Computed values

ScIn4AlN6 (space group Cm), -1% uniaxial strain along [100] by DFT-PBE → lattice constant a 12.65 Å, lattice constant b 3.493 Å, lattice constant c 8.280 Å, density 5.770 g/cm³, mean distance to the nearest neighbour 2.065 Å, shortest distance from Al to its first shell of neighbours 1.917 Å